Simulation summary

PBEsol gives monoclinic MgAs$_2$O$_6$ in C2/m a lowest optical phonon frequency at Γ (imaginary shown as negative) of 88.63 cm^-1, a ⟨ε$_∞$⟩ of 3.474 and an orientationally averaged refractive index in the long-wavelength limit of 1.864.
HSE06 gives monoclinic lead cadmium tin selenide PbCdSn$_2$Se$_4$ in C2/m (+1.5% biaxial strain in the (010) plane) (remark: without LO-TO splitting) a highest phonon wavenumber at q = 0 (without LO–TO splitting) of 152 cm^-1.
PBEsol gives monoclinic AlKSe$_2$O$_8$ in C2/m a K$_0$ of 36 GPa.
r2SCAN predicts that InGa2Al3P6 in P-4m2 (at 1 GPa) has a V/N of 21.0 Å³ per atom.